Calculations on Sn2WMoSe8 [Imm2, #44] (ε_[001] = -1.2%, uniaxial) with GGA-PBEsol yield an electronic density of states near the Fermi level (within about 0.4 eV) of 0.266 states/eV per atom.

Calculations on YNi2P2 [I4/mmm, #139] (in the unit cell of YNi2Si2) with GGA-PBEsol yield an electronic density of states near the Fermi level (within about 0.2 eV) of 0.328 states/eV per atom, a ħω_p (directional average) of 4.219 eV, a bare in-plane plasma frequency ωp,ab of 4.004 eV, a c-axis Drude plasma frequency of 4.619 eV, a bulk resistivity × MFP, directional mean of 15.03 10⁻¹⁶ Ω m² and a ρ0λ within the basal plane of 16.93 10⁻¹⁶ Ω m².